Simulation summary

La2Os2Cl (P6_3/mmc, no. 194) by r2SCAN+rVV10 => ρλ along the worst axis 146 ×10⁻¹⁶ Ω m²
Ga2CrVO6 (R3, no. 146) by r2SCAN+U => bulk-to-shear modulus ratio 3.00, longitudinal sound velocity v_L 7.62 km/s, sound velocity v_T (shear mode) 3.66 km/s, average elastic wave velocity v_m 4.11 km/s, Debye temperature (Θ_D) 571 K, minimum lattice thermal conductivity κ_min 1.8 W/mK
KLiRuCl6 (P-31c) by r2SCAN+rVV10 => net magnetization 0.10 T
Sr2PtSn3 (Fmmm) by DFT (r2SCAN) => Re ε_r at 633 nm wavelength 1.4, optical dielectric constant (imaginary part, 633 nm) 20
Rb4CaU3O12 (Im-3m) by DFT (r2SCAN) => ΔE_f -3.05 eV atom⁻¹
Hf2ZrCu (P4/mmm, no. 123) by DFT (r2SCAN) => average Bader charge of Hf 0.40 e, average Bader charge of Zr 0.49 e, average Bader charge of Cu -1.29 e
BiIn3S6 (P2_1/m, no. 11) by r2SCAN+rVV10 => bulk modulus 40 GPa
TlF4 (C2/m) by r2SCAN+SOC => spin splitting of the valence band 0.00 meV, VB spin-splitting coefficient α 0.00 eV Å, spin splitting Δ_CB 0.00 meV, conduction-band spin-splitting coefficient α 0.00 eV Å
Nb5Ru6Pd (Immm, no. 71) by DFT (r2SCAN) => ρλ along the worst axis 23.4 ×10⁻¹⁶ Ω m²
AgCuSnF6 (P-31c, no. 163) by DFT (r2SCAN) => DOS at E_F 0.29 per eV per atom
Tl3PaU2Se6 (C2/m, no. 12) by r2SCAN+rVV10 => volume 29.1 Å³ per atom
AgAuZnGa (F-43m, no. 216) by DFT (r2SCAN) => volume 16.1 Å³ per atom